DFT results

When the (100) surface of Sr4SbTe2Cl (space group I4/mmm) (16.3 Å film) is calculated with mBEEF, the conduction band minimum below the vacuum level is 2.27 eV.